Calculated properties

Q: What does r2SCAN+rVV10 shifted to the HSE06 gap give for Ba4As2O (P21/m)?
A: The index of refraction for b-polarized light (589 nm) is 3.29, the n (λ = 589 nm, E at 8° to c) is 3.37 and the refractive index nearly perpendicular to (100) at a wavelength of 589 nm is 4.01.

Task: estimate the r2SCAN+rVV10 result for BaAcGaS4 (P21/m).
Answer: density-of-states mass of conduction electrons 0.67 m_0, CB effective density of states at 300 K 1.4e+19 per cm³, energy separation between the two lowest conduction bands 1.13 eV, hole mass 0.65 m_0, hole density-of-states effective mass 1.4 m_0 and valence band effective density of states N_v at 300 K 4.4e+19 per cm³

Q: What does HSE06 give for Li2Mn5O10 (P-1)?
A: The theoretical direct band gap is 2.06 eV.

Task: estimate the r2SCAN+rVV10 result for C12H22O4Pb (P-1).
Answer: E_hull 56 meV/atom, E_coh 4.45 eV/atom, density ρ 2.19 g/cm³ and DFT+SOC formation energy -0.382 eV/atom

Task: estimate the r2SCAN result for the yttrium vanadium zinc nitride Y2VZnN (P4/mmm).
Answer: EFG tensor eigenvalue V_zz for Y -7.86 ×10²¹ V/m², asymmetry parameter of the electric field gradient at Y 0.73, EFG tensor eigenvalue V_zz for V -13.7 ×10²¹ V/m², asymmetry parameter of the electric field gradient at V 0.00, magnitude of the V quadrupole coupling constant 17.2 MHz and highest nuclear quadrupole resonance frequency of vanadium 3.68 MHz

Q: What does r2SCAN+rVV10 shifted to the HSE06 gap give for LuSeCl (Pmmn)?
A: The n(0) is 2.20, the high-frequency dielectric constant is 4.86, the index of refraction at 589 nm is 2.31, the optical birefringence (λ → ∞) is 0.241, the birefringence (λ = 589 nm) is 0.310 and the Abbe no. is 16.

Q: What does r2SCAN+rVV10 give for C7H7Cl2CuNO (P-1)?
A: The VBM offset between the two spin channels is 0.02 eV and the energy separation between the spin-up and spin-down conduction band minima is 0.36 eV.

Q: What does HSE06 give for CsKCl2F2 (I4mm)?
A: The theoretical direct band gap is 4.60 eV and the theoretical E_g^SOC is 4.48 eV.

Q: What does r2SCAN give for the Hf-V-Mo compound HfV5Mo6 (Immm)?
A: The interband contribution to ε_2 at 0.5 eV is 93, the interband contribution to ε_2 at 0.75 eV is 50, the interband contribution to ε_2 at 1 eV is 31, the interband contribution to ε_2 at 1.25 eV is 26, the interband contribution to ε_2 at 1.5 eV is 27 and the interband contribution to ε_2 at 2 eV is 27.

Q: What does r2SCAN give for CaPd5In2 (I4/mmm)?
A: The plasma energy is 4.87 eV, the rms electron group velocity at E_F is 6.66 ×10⁵ m/s, the ρ_0 × λ is 14.3 ×10⁻¹⁶ Ω m², the plasma frequency along the direction where it is lowest is 4.78 eV, the maximum plasma frequency is 5.04 eV and the product of bulk resistivity and mean free path (ρ_0λ) along the optimal axis is 14.2 ×10⁻¹⁶ Ω m².

Task: estimate the r2SCAN result for the yttrium platinum phosphide YPt3P (I4mm).
Answer: interband contribution to ε_2 at 0.5 eV 22, interband contribution to ε_2 at 0.75 eV 29, interband contribution to ε_2 at 1 eV 43, interband contribution to ε_2 at 1.25 eV 30, interband contribution to ε_2 at 1.5 eV 26 and interband contribution to ε_2 at 2 eV 14

Task: estimate the r2SCAN result for the Mg-Ag-In compound Mg4Ag2In5 (P2/m).
Answer: ρλ product along the least favorable axis 15.9 ×10⁻¹⁶ Ω m²

Q: What does r2SCAN shifted to the HSE06 gap give for the lithium calcium cerium fluoride Li2CaCeF8 (I-4)?
A: The n(E ⊥ c) at 589 nm is 1.58 and the refractive index n_c at 589 nm is 1.61.

Task: estimate the r2SCAN result for the bismuth scandium sulfide BiScS3 (R3c).
Answer: density-of-states mass of conduction electrons 4.5 m_0, CB effective density of states at 300 K 2.4e+20 per cm³, energy separation between the two lowest conduction bands 0.00 eV, hole mass 1.0 m_0, hole density-of-states effective mass 3.8 m_0 and valence band effective density of states N_v at 300 K 1.9e+20 per cm³

Task: estimate the r2SCAN result for the magnesium rhodium zinc boride Mg3Rh3Zn2B (P-62m).
Answer: plasma energy 3.91 eV, rms electron group velocity at E_F 5.84 ×10⁵ m/s, ρ_0 × λ 20.4 ×10⁻¹⁶ Ω m², plasma frequency along the direction where it is lowest 3.83 eV, maximum plasma frequency 4.05 eV and product of bulk resistivity and mean free path (ρ_0λ) along the optimal axis 18.3 ×10⁻¹⁶ Ω m²

Q: What does r2SCAN+U+rVV10 give for the rubidium nickel iridium chloride RbNiIrCl6 (P312)?
A: The Ni-projected spin moment magnitude from a calculation with spin-orbit coupling is 1.68 Bohr magnetons and the total spin magnetic moment with spin-orbit coupling is 2.00 μB per formula unit.

Task: estimate the r2SCAN result for the titanium indium carbide Ti3InC (Cmcm).
Answer: unscreened Drude ħω_p 3.33 eV, minimum Drude plasma frequency over polarization directions 1.89 eV, lowest plasmon energy 15.86 eV, fraction of incident sunlight absorbed by an opaque specimen 49 %, visible light transmission (VLT) through a 10 nm film 25 % and width of the hyperbolic frequency range 0.00 eV

Q: What does r2SCAN give for the cerium nickel silicide CeNi2Si2 (I4/mmm)?
A: The interband contribution to ε_2 at 0.5 eV is 56, the interband contribution to ε_2 at 0.75 eV is 39, the interband contribution to ε_2 at 1 eV is 36, the interband contribution to ε_2 at 1.25 eV is 32, the interband contribution to ε_2 at 1.5 eV is 27 and the interband contribution to ε_2 at 2 eV is 12.

Q: What does r2SCAN give for SrMg2Ge2 (I4/mmm)?
A: The average partial charge on strontium by Bader partitioning is 1.38 e, the average partial charge on magnesium by Bader partitioning is 1.49 e and the average partial charge on germanium by Bader partitioning is -2.19 e.

Task: estimate the r2SCAN+rVV10 result for the barium strontium sulfide BaSr3S4 (Cmmm).
Answer: modulus of rigidity 32.9 GPa, E 81.6 GPa, negative ratio of transverse to axial strain 0.24, density ρ 3.84 g/cm³, bulk modulus (K) 52.1 GPa and Ranganathan–Ostoja-Starzewski anisotropy index 0.67

Task: estimate the r2SCAN result for the Mn-Pd-In compound MnPd4In3 (P4/mmm).
Answer: occupation n_3d per Mn atom 5.4, occupied Mn 3d band centre relative to E_F -3.51 eV, occupation n_4d per Pd atom 9.4, occupied Pd 4d band centre relative to E_F -3.32 eV, occupation n_5s per In atom 1.0 and occupied In 5s band centre relative to E_F -6.68 eV

Q: What does r2SCAN give for the Pd-Be compound PdBe12 (I4/mmm)?
A: The theoretical band gap is 0.00 eV.

Task: estimate the r2SCAN result for the strontium lead neptunium oxide SrPb2NpO6 (R3).
Answer: E_hull 81 meV/atom, E_coh 5.27 eV/atom, density ρ 8.31 g/cm³ and DFT+SOC formation energy -2.349 eV/atom

Q: What does r2SCAN+rVV10 give for the magnesium zirconium antimonide MgZrSb2 (P-3m1)?
A: The interband contribution to ε_2 at 3 eV is 10 and the interband contribution to ε_2 at 5 eV is 13.

Task: estimate the r2SCAN+U result for the silver manganese chloride Ag5Mn2Cl12 (C2/m).
Answer: shortest Mn–Cl bond length 2.48 Å and shortest Ag–Cl bond length 2.50 Å

Task: estimate the r2SCAN+rVV10 result for the strontium europium manganese selenide SrEuMnSe3 (Cmcm).
Answer: occupied Se 4p band centre relative to the VBM -3.69 eV

Q: What does r2SCAN+U give for NaAc2WO6 (R-3)?
A: The average Bader volume of Na is 7.0 Å³, the average Bader volume of Ac is 21.3 Å³, the average Bader volume of W is 9.3 Å³ and the average Bader volume of O is 13.6 Å³.

Q: What does r2SCAN+rVV10 give for the barium indium telluride Ba4InTe5 (I4)?
A: The modulus of rigidity is 15.4 GPa, the E is 39.6 GPa, the negative ratio of transverse to axial strain is 0.28, the density ρ is 5.23 g/cm³, the bulk modulus (K) is 30.6 GPa and the Ranganathan–Ostoja-Starzewski anisotropy index is 1.6.

Task: estimate the r2SCAN result for the magnesium zinc tantalum nitride Mg4ZnTa3N8 (R-3m) (remark: metallic, and in good metals electrons carry most of the heat).
Answer: B/G ratio 1.51, longitudinal sound velocity 7.03 km s⁻¹, sound velocity v_T (shear mode) 4.17 km s⁻¹, average acoustic velocity 4.62 km s⁻¹, T_D 630 K and minimum lattice thermal conductivity 1.8 W/(m·K)

Q: What does r2SCAN give for the hafnium tin sulfide HfSnS2 (R-3m)?
A: The EFG tensor eigenvalue V_zz for Hf is -8.46 ×10²¹ V/m², the asymmetry parameter of the electric field gradient at Hf is 0.00, the magnitude of the Hf quadrupole coupling constant is 689 MHz, the highest nuclear quadrupole resonance frequency of hafnium is 148 MHz, the EFG tensor eigenvalue V_zz for Sn is 19.3 ×10²¹ V/m² and the asymmetry parameter of the electric field gradient at Sn is 0.00.

Q: What does r2SCAN give for Sr3OS2 (C2/c)?
A: The shortest Sr–O bond length is 2.46 Å and the shortest Sr–S bond length is 2.91 Å.

Q: What does r2SCAN give for Nb2Co4P3 (P-62m)?
A: The shortest Co–P bond length is 2.07 Å and the shortest Nb–P bond length is 2.43 Å.